DFT results

Formula & Space group & Case & Method & Result \\
\hline
orthorhombic BaCl2 & Pnma & (010) surface, 9.4 Å film & r2SCAN & electron affinity 1.23 eV \\
SiGe2N4 & Fd-3m & - & PBE & mean electronic relative permittivity 6.436 \\